Simulation summary

[r²SCAN + SOC] VMnCoAl (P4mm): orbital moment of Mn for c-axis magnetisation = 0.011 μB, orbital moment of Co for c-axis magnetisation = 0.026 μB, orbital moment per Mn atom (M ∥ a) = 0.017 μB, orbital moment per Co atom (M ∥ a) = 0.021 μB
[DFT-r2SCAN] BaRhIrZn (R3m): electric field gradient (EFG) Vzz at rhodium nuclei = 0.37 ×10²¹ V/m²
[DFT-HSE06] Ti2Ni2GaSb (I-42d), vacant Ni site: transition level ε(2+/+) measured from the VBM = 0.05 eV, transition level ε(2+/+) measured down from the CBM = 0.66 eV, transition level ε(+/0) measured from the VBM = 0.18 eV, transition level ε(+/0) measured down from the CBM = 0.53 eV
[r²SCAN shifted to the HSE06 gap] LaCeH2S2 (P-6m2): n(E ⊥ c) at 589 nm = 2.52, refractive index along the c axis at 589 nm = 2.42
[DFT-r2SCAN] Co2Pd9Au (P4/mmm): modulus of the gold nuclear quadrupole coupling e²Qq/h = 29.2 MHz, frequency of the uppermost Au NQR line = 14.6 MHz
[DFT-HSE06] Ca2NbO4 (Pbam): theoretical Eg = 1.87 eV
[DFT-r2SCAN] BaIr2GeB (I4mm): modulus of the iridium nuclear quadrupole coupling e²Qq/h = 536 MHz, frequency of the uppermost Ir NQR line = 277 MHz
[r²SCAN+rVV10 with HSE06 band edges] Ba2SeS (R-3m), Cl on the S site, in the growth that favours it most (remark: further charges may be stable): energy of formation for net charge +1 with the electron chemical potential at the VBM = -2.77 eV, energy of formation for net charge 0 with the electron chemical potential at the VBM = 0.10 eV
[DFT-r2SCAN] La2IrSn (Cmcm): electric field gradient (EFG) Vzz at iridium nuclei = -56.1 ×10²¹ V/m², asymmetry parameter of the electric field gradient at Ir = 0.07
[DFT-HSE06] MoN2 (P63/mmc), N vacancy: transition level ε(+/0) measured from the VBM = 0.24 eV, transition level ε(+/0) measured down from the CBM = 1.34 eV, transition level ε(0/-) measured from the VBM = 0.54 eV, transition level ε(0/-) measured down from the CBM = 1.04 eV, transition level ε(-/2-) measured from the VBM = 1.32 eV, transition level ε(-/2-) measured down from the CBM = 0.26 eV
[DFT-r2SCAN] SrIrGeSi2 (I4mm): modulus of the iridium nuclear quadrupole coupling e²Qq/h = 34.8 MHz, frequency of the uppermost Ir NQR line = 17.4 MHz
[r²SCAN + SOC] ScFe2Ga (Pmma): magnetocrystalline anisotropy constant = 0.79 MJ/m³, anisotropy energy E_ani = 0.15 meV per magnetic atom, magnetic anisotropy field HK = 2.5 T, hardness parameter κ = 1.24, upper bound on (BH)_max = 128 kJ/m³
[r²SCAN + SOC] ZrTiSe3 (C2/m): magnetocrystalline anisotropy constant = 0.019 MJ/m³, anisotropy energy E_ani = 0.013 meV per magnetic atom
[DFT-r2SCAN] Yb contact to GaSb(100): interface energy E_int = -2.79 J/m²
[r²SCAN+rVV10] Ba12P5N2 (C2/m): dNN(Ba–N) = 2.74 Å, dNN(Ba–P) = 3.21 Å
[DFT-r2SCAN] Ni6InAl (P4/mmm): b* = 8